| compound | space group | system | theory | VBM depth below vacuum [eV] |
|---|---|---|---|---|
| beta-Y2Si2O7 | C2/m | (110) surface, 5.4 Å film | HSE06@PBE | 7.46 |